formula  theory  remark  reaction energy for separately adsorbed reactants and products [eV]
conversion of adsorbed Al(CH3)2Cl and adsorbed TiCl4 into adsorbed Al(CH3)2Cl2 and adsorbed TiCl3 on Al-terminated Al3Ti(110)  r2SCAN+rVV10//rev-vdW-DF2  this method puts whole depositions too far uphill; an adsorbate has partly split; may include the slab's own magnetism  0.19